First-principles data

Calculations on near-interface Ge dangling bond (back bonds: 2 Ge, 1 O) in Al₂O₃ on Ge(001) (0.3 Å into the Ge from interface 2, the lower (001) face of Ge against Al2O3, total charge 0, reaction: Ge• + H2 → Ge-H + H) with DFT-HSE06 (remark: one path at one site in one model; the released atom ends up bonded, not free; an end point may not be fully relaxed; more than one step, with one saddle converged; the path dips below its start; not checked against measurements) yield an activation energy of the forward reaction of 0.94 eV. With r2SCAN ΔSCF on r2SCAN+rVV10 geometries, we obtain for a C atom (in C4H10Al; bonded to 2 H, C and Al; C-C 1.54 Å, C-Al 1.96 Å) of the adsorbed product of the step O-H* + AlEt3 → O-AlEt2* + C2H6 on α-cristobalite SiO₂ (101) with silanol number α_OH = 4.9 nm⁻² (single silanols) (coverage = 0.61/nm2) (remark: not checked against measurements; the product may have lower forms) a carbon 1s core-electron binding energy shift (ΔCEBE) from C bonded to 2 H, C and Al in an isolated Al(C₂H₅)₃ molecule of -0.76 eV, an initial-state part of the C 1s shift (relative to C bonded to 2 H, C and Al in gaseous AlEt3) of -0.25 eV and a final-state (screening) part of the C 1s shift (relative to C bonded to 2 H, C and Al in gaseous AlEt3) of -0.51 eV. With transition-state theory on HSE06-D3(BJ)//r2SCAN+rVV10, we obtain for the reaction Ge2H6(g) + H* → GeH3* + GeH4(g) (exchange with a surface group; the molecule's Ge atom gives one of its own H atoms to the leaving group, and takes the surface's) at a surface Ge atom next to Si on H-covered Si(001)-2×1 (2.36 nm² surface cell) (remark: not checked against measurements) a base-10 logarithm of the per-site rate (s⁻¹, per free site) of barrier crossing from the gas at 1 Torr and 400 °C of -5.7, a base-10 logarithm of the per-site rate (s⁻¹, per free site) of barrier crossing from the gas at 1 Torr and 600 °C of -3.6, a base-10 logarithm of the per-site rate (s⁻¹, per free site) of barrier crossing from the gas at 1 Torr and 800 °C of -2.2, a base-10 logarithm of the per-site rate (s⁻¹, per free site) of barrier crossing from the gas at 1 Torr and 1000 °C of -1.3, a base-10 logarithm of the rate constant (s⁻¹) at 400 °C, with the adsorbed state as the initial state of 1.5 and a base-10 logarithm of the rate constant (s⁻¹) at 600 °C, with the adsorbed state as the initial state of 4.4. Calculations on a Zn atom (bonded to 4 O; to 5 O without the defect; 2.23 Å from the defect) at an O vacancy (charge +2; the missing O was bonded to 4 In and 1 Zn; nearest metals Zn at 2.2 Å, In at 2.5 Å, In at 2.6 Å, In at 2.7 Å and In at 2.8 Å) in amorphous In-Zn-O with In:Zn = 5:1 with DFT-r2SCAN (remark: such values missed their lab check; a learned potential made the glass) yield a zinc-67 quadrupolar coupling C_Q of 18.9 MHz and an EFG asymmetry parameter η of 0.60. With RPBE//rev-vdW-DF2, we obtain for Mo(PF₂)(PF₃)₃(ads) → Mo(PF₃)₃(ads) + PF₂(ads) on Mo(110) an activation energy from the adsorbed reactant of 0.77 eV. Calculations on chromium substituting for indium (Cr_In) in InN (indium(III) nitride) with DD-RSH-CAM (remark: this charge state isn't settled) yield a Cr–N nearest-neighbour bond length for charge +1 of 1.90 Å and a displacement of Cr from the lattice site in charge state +1 of 0.01 Å. Calculations on the reaction Si-H + H2O → Si-OH + H2 of one molecule with one Si-H bond in Si-rich a-SiN:H with 13 at.% H (Si₅₂N₅₆H₁₆ model) (at one 1.49 Å bond picked for a low transition state and for a low product, with the attacked Si bonded to 2 H and 2 N, and the leaving H to 1 Si) with r2SCAN on r2SCAN+rVV10 geometries (remark: barely checked against measurements; the glass is a bond-switching model; probably about 0.2 eV too low, to judge by coupled cluster on molecules) yield a relative TS energy ΔE_TS (w.r.t. the gas-phase reactant and guest-free glass) of 1.14 eV and a ΔE‡ relative to the molecule's lowest minimum beside the bond of 1.42 eV. Calculations on the germanium–fluorine complex (Ge_In–Fᵢ) in cubic indium(III) oxide (ground-state configuration in each charge state) with DFT-r2SCAN (remark: not checked against measurements) yield a lowest eigenvalue of the elastic dipole tensor in charge state 0 (positive for lattice expansion) of -9.4 eV, a P_2 (q = 0), elastic dipole tensor eigenvalue with P_1 ≤ P_2 ≤ P_3 (positive for expansion) of -4.5 eV and a highest principal component of the elastic dipole tensor, P_max (charge state 0, positive for expansion of the host) of -0.6 eV.